[r2SCAN on HSE06 geometries] MgO (Fm-3m), Au on Mg's site, charge 0, spin 1/2, about D4h symmetry, nucleus: Mg with 6 O at 1.93 to 2.13 Å, 4.3 Å from the atom with the most spin, mean of 2 alike (remark: the isotropic part lacks core polarization): isotropic part of the ²⁵Mg hyperfine tensor = 0.66 MHz, anisotropic ²⁵Mg hyperfine coupling constant b (A∥ = a + 2b) = 0.01 MHz